First-principles data

crystal, symmetry, functional, E_form [eV atom⁻¹]
CaNb2O4 (calcium niobium oxide), "Cmm2, orthorhombic", r2SCAN, -2.93
K4W3Mo3O20 (potassium tungsten molybdenum oxide), "P21/m, monoclinic", r²SCAN+U+rVV10, -2.15
Hf3Sn2C2 (hafnium tin carbide), "P-3m1, trigonal", PBEsol, -0.76
CsAgZrS3 (cesium silver zirconium sulfide), "P21/m, monoclinic", r2SCAN, -1.40